Simulation summary

Q: What does Boltzmann equation in PET-OMAD (on a structure that the potential relaxed and DFT didn't) give for NaZnP in P63/mmc (temperature: 300)?
A: The cutoff MFP giving half of the total lattice thermal conductivity at 300 K by the BTE with a machine-learned force field is 8.9 nm.

Task: estimate the r2SCAN+rVV10 result for KSrP in P-62m.
Answer: electron Fröhlich coupling constant α 1.05, large electron polaron binding energy 31.8 meV, hole Fröhlich coupling constant α 1.66, binding energy of the large hole polaron 51.5 meV, mode-averaged longitudinal polar-optical phonon energy 30 meV and ε_static (polaron model input) 12.1